First-principles data

AgAu$_2$Mg (I4/mmm, no. 139) / r²SCAN / states at Fermi level with spin-orbit coupling: 0.28 per eV per atom
CaGa$_2$Ge (Pnma, no. 62) / r²SCAN / mean Bader charge (Ca): 1.39 e / mean Bader charge (Ga): -0.38 e / mean Bader charge (Ge): -0.63 e